Computed values

formula; space group; system; theory; remark; net spin within the atom's Voronoi cell [electrons]
monoclinic HfO2; P21/c; Y on Hf's site next to Y on Hf's site, charge -1, spin 1/2, about C1 symmetry, nucleus: Y with 7 O at 2.17 to 2.31 Å, part of the defect, 2.26 Å from the atom with the most spin; PBEsol on HSE06 geometries; a lower, rearranged state exists; -0.004
4H-silicon carbide; -; (Ti_{Si}–Be_{Si}) defect complex, 4H polytype, charge -1, spin 1/2, on the hexagonal site of Si and the quasi-cubic site of Si, about C1 symmetry, nucleus: Si with 4 C at 1.86 to 1.90 Å, 1.86 Å from the atom with the most spin, the 3rd highest in isotropic coupling's size of 3 such; DD-PBE0 on HSE06 geometries; -; 0.005